Within RPBE//rev-vdW-DF2, the conversion of adsorbed AlH(CH3)2I and adsorbed TiI3 into adsorbed Al(CH3)2I and adsorbed TiHI3 on Al-terminated Al3Ti(110) (remark: a bond is so stretched that an adsorbate may be little more than its pieces; the saddle is only one stage's, and another may be higher; the barrier may be far too high, as the path may not begin at the reactant's lowest pose; DFT didn't follow the whole path) is found to have an activation barrier from the separately adsorbed reactants of 0.46 eV.